compound  symmetry  case  functional  V/N [Å3/atom]
Hf2TiNbN4  Pmmm, #47  (100) in-plane biaxial strain of +2%  PET-OMat-S (machine-learned potential)  11.3
Si2CGe  P3m1, #156  (0001) in-plane biaxial strain of -1%  GFN1-xTB (tight binding)  16.3